RbGaPH in P3m1, No. 156, Cs_Rb center, 1 in 9 by r²SCAN+SOC -> substitution energy 0.1 eV
HfSn2GeO8 in P-4m2 by DFT (PBEsol) -> theoretical widest gap near the Fermi level 1.504 eV, theoretical gap between filled and empty levels 1.504 eV
Rh2Pt in Pnma, No. 62 by DFT (LDA) -> density of states within about 0.4 eV of the Fermi level 1.563 states/eV per atom
La6Co2Ni in P-31m, No. 162 by DFT (PBEsol) -> lattice constant a 6.882 Å, lattice constant c 6.423 Å, density 6.367 g/cm³, mean distance to the nearest neighbour 2.725 Å, shortest distance between two atoms 2.718 Å
HfCo4Al3 in P4/mmm, No. 123, neutral V_Al center (site 3 of 3), 32-atom cell by DFT (r2SCAN) -> density of states within about 0.4 eV of the Fermi level 0.434 states/eV per atom, spin polarisation near the Fermi level 40.46 %, net spin moment of the cell 2.951 μB, largest spin moment on one atom 0.390 μB
Hf3Ta2S3Se7 in P3m1, No. 156, Cl_Se center (site 4 of 7), 1 in 21 by HSE06+D3(BJ) -> density of states within about 0.4 eV of the Fermi level 0.289 states/eV per atom
(100)-oriented YCu4Zn2 surface in I4/mmm, No. 139, 12.7 Å film by DFT (PBEsol) -> work function 4.2 eV
(010)-oriented Hg2InSe surface in C2/m, No. 12, 10.2 Å film by N12 -> ionization potential 4.2 eV
LaCuGa in P31m, No. 157, neutral V_Ga center, 27-atom cell, from the pure elements by DFT (r2SCAN) -> formation energy 2.0 eV
Sc4Ir2Si in R-3m, No. 166 by DFT (PBEsol) -> volume 18 Å³ per atom
TiMo2NbTe4Se4 in Pm by r²SCAN+rVV10 -> volume 24 Å³ per atom
CsCl-type PdCu, Ge_Cu center, 1 in 16 by DFT (r2SCAN) -> density of states within about 0.4 eV of the Fermi level 0.535 states/eV per atom